Calculations on Bi4Ru6O19 (space group No. 1) with r²SCAN yield a V/N of 12.5 Å^3/atom.
With r²SCAN, we obtain for CoTe (space group No. 194) a formation energy per atom of -0.04 eV atom⁻¹. In experiments on CoTe (P63/mmc), the formation enthalpy is -38 kJ/mol (298 K).
With r2SCAN+U, we obtain for Ca5FeO6 (space group No. 12) (at T = 300 K) a 100 × F_cubic/F_harmonic at classical thermal displacements of 15 and a percent of heat-carrying phonon scattering due to four-phonon processes of 14.
With r2SCAN with spin–orbit coupling, we obtain for electron carriers in LiBa2Si3 (space group No. 70) (remark: The undoped crystal's own electrons and holes change the coefficient by 10 μV/K or more up to 10¹⁸ per cm³ at 300 K, up to 10²⁰ at 600 K and up to 10²⁰ at 900 K, and the second set's often at heavier doping and lower temperature too. Those values hang on the gap, and on giving electrons and holes the same relaxation time. r2SCAN usually makes a gap too narrow. HSE06 gives these bands a gap of 0.35 eV) a Seebeck coefficient (1e+18 cm⁻³ doping, 600 K) of -112 μV/K, a Seebeck coefficient (1e+19 cm⁻³ doping, 600 K) of -149 μV/K, a Seebeck coefficient (1e+20 cm⁻³ doping, 600 K) of -245 μV/K and a Seebeck coefficient (1e+21 cm⁻³ doping, 600 K) of -110 μV/K.
Calculations on La2CoTi3O10 (space group No. 119) with r2SCAN+U and HSE06 yield a frequency of the strongest IR mode of 236 1/cm, an IR intensity of the most intense mode of 5829 km/mol, a total infrared intensity of 24946 km/mol and a highest polar LO phonon frequency of 841 1/cm.
With r2SCAN+rVV10, we obtain for K2AgAs (space group No. 63) (at T = 300 K) a lattice thermal conductivity κL in the a direction of 1.4 W/(m·K), a lattice thermal conductivity κl in the b direction of 1.3 W/(m·K) and a lattice part of the thermal conductivity along c of 1.8 W/(m·K).
Calculations on CdBeSe2 (space group No. 8) with r²SCAN (remark: signs depend on the cell's orientation) yield a piezoelectric charge constant (d31) of -0.2 pC/N, a piezoelectric charge constant (d32) of -0.1 pC/N, a piezoelectric charge constant (d33) of 0.0 pC/N and a piezoelectric charge constant (d35) of -2.3 pC/N.
Calculations on BaPdO2 (space group Cmcm) with r²SCAN yield a highest polar LO phonon frequency of 638 1/cm.
With r²SCAN, we obtain for BaSrSiO4 (space group No. 19) (remark: signs depend on the cell's orientation) an e14 of -0.12 C m⁻², an e25 of -0.04 C m⁻² and an e36 of -0.03 C m⁻².
Calculations on rhombohedral La2CoMnO6 with PBEsol+U yield a frequency of the strongest IR mode of 403 1/cm, an IR intensity of the most intense mode of 2214 km/mol, a total infrared intensity of 9450 km/mol and a highest polar LO phonon frequency of 646 1/cm.
Calculations on Cd2SeS (space group No. 115) with r2SCAN+rVV10 and r2SCAN (remark: signs depend on the cell's orientation) yield an e15 of 0.27 C m⁻² and an e31 of 0.28 C m⁻².
With r2SCAN with spin–orbit coupling, we obtain for electron carriers in HfO2 (space group No. 61) a Seebeck coefficient (1e+18 cm⁻³ doping, 600 K) of -656 μV/K, a Seebeck coefficient (1e+19 cm⁻³ doping, 600 K) of -459 μV/K, a Seebeck coefficient (1e+20 cm⁻³ doping, 600 K) of -266 μV/K and a Seebeck coefficient (1e+21 cm⁻³ doping, 600 K) of -110 μV/K.
With HSE06 with spin–orbit coupling, we obtain for hole carriers in Ba2SiSe3S (space group No. 11) a Seebeck coefficient (1e+18 cm⁻³ doping, 300 K) of 566 μV/K, a Seebeck coefficient (1e+19 cm⁻³ doping, 300 K) of 369 μV/K, a Seebeck coefficient (1e+20 cm⁻³ doping, 300 K) of 185 μV/K and a Seebeck coefficient (1e+21 cm⁻³ doping, 300 K) of 40 μV/K.
With r²SCAN, we obtain for Hg4OF6 (space group P63mc) an E_nonpolar − E_polar of 135 meV per atom.
Calculations on SmMnSbO (space group No. 129) (at T = 300 K) with r²SCAN yield a v_median of heat carriers along the axis of largest κ of 1.4 km/s and a median lifetime of the phonons responsible for heat conduction along the easiest heat-flow direction of 10 ps.
Calculations on ZnO (space group No. 160) (at T = 300 K) with r²SCAN yield a frequency ω at which the normalized cumulative κL reaches 50% of 73 1/cm and a frequency ω at which the normalized cumulative κL reaches 90% of 162 1/cm.